Simulation summary

When the coincidence interface of tetragonal WSi2(110) with Ti-terminated TiN(111) (matched at 4:9 surface cells, rotated by 0.2°, TiN strained by 1.2% and 0.4%) is calculated with r2SCAN (remark: an idealized interface), the shortest Si–N interatomic distance across the interface is 3.49 angstrom, the shortest Si–Ti interatomic distance across the interface is 2.46 angstrom, the shortest W–N interatomic distance across the interface is 3.62 angstrom and the shortest W–Ti interatomic distance across the interface is 2.55 angstrom.